{"compound": "V_O–2H complex near the interface of a-HfO₂ on a-InGaZn₄O₇", "system": "5.4 Å into the amorphous HfO2 from interface 1", "method": "r2SCAN", "remark": "one site in one model; the defect moves or rebonds away from this site; a lower structure may be missing; the passivant doesn't stay bonded at the defect; not checked against measurements", "H binding energy, positive when bound, referenced to 2 separate H_i 4.7 Å into a-HfO₂, EF at the VBM of a-InGaZn₄O₇ [eV]": -1.84, "binding energy of 2 H atoms relative to separate interstitials 4.7 Å into amorphous HfO₂ (positive if bound), Fermi level in the middle of the amorphous InGaZn₄O₇ band gap [eV]": -1.84, "dissociation energy into 2 separate interstitial H atoms 4.7 Å into amorphous HfO₂ (positive if bound), Fermi level at the conduction band minimum of amorphous InGaZn₄O₇ [eV]": -1.84}